Compound  Symmetry  Case  Theory  Remark  Result  observed
W2TaZrC4  #11  -  r²SCAN  -  lattice constant a 6.289 Å; lattice parameter b 3.136 Å; unit-cell edge length c 9.520 Å; density 12.77 g cm⁻³; nearest-neighbor distance averaged over all atoms 2.181 Å; β (conventional cell) 107.6 degrees  -
BaSr2In3  -  (101) film, about 8 Å thick ({310} on the underlying cubic axes)  HSE06  doubtful  work function φ 2.91 eV  -
D022 NbAl3  I4/mmm  Fe substituting for Al (site 2 of 2), 1 in 27  PBEsol  -  substitution energy 1.31 eV  -
Ta2ZrC3  #139  -  PET-OMAD-S (machine-learned potential)  -  ΔE_f -0.80 eV per atom  -
Al2ZnNi2(0001) surface  #164  4.9 Å thick layer  r²SCAN  doubtful  work function φ 4.54 eV  -
Al2PtBa  #63  -  r2SCAN+SOC  -  calculated band gap 0.00 eV  -
IrFr3F6  #225  neutral missing Ir atom, periodic cell with 40 atoms  r²SCAN  -  total magnetization of the cell 3 Bohr magnetons; maximum site-projected spin moment 0.577 Bohr magnetons  -
CuPS  Pnma  (010) surface, 3.5 Å film  r2SCAN+rVV10  -  specific surface energy 0.56 J/m^2  -
AlIr2NbSr  #119  Zr incorporated on the Nb sublattice, 1 out of 5  r²SCAN  -  DOS within ~0.4 eV of E_F 0.716 states/eV per atom  -
CaLa2CBi  P4/mmm  neutral Bi vacancy, 30-atom cell, from the pure elements  MACE-MPA-0 (machine-learned potential)  -  formation enthalpy 3.75 eV  -
GaCoGe(110) surface  #216  7.9 Å thick layer  PBEsol  -  calculated band gap 0.00 eV  -
Cu3Sn  P63/mmc  (10-10) surface, 4.8 Å film  HISS  -  calculated band gap 0.00 eV  bulk Cu3Sn (phase not stated): band gap = 0 eV (a metal, no gap)